crystal; case; functional; remark; shortest bond from adsorbate C to surface Ru [Å]
C adatom on Ru(10-15) precovered with 8.9 CO per nm²; periodic surface cell of 1.35 square nanometres; rev-vdW-DF2; the search may have missed a lower arrangement of the layer; 1.98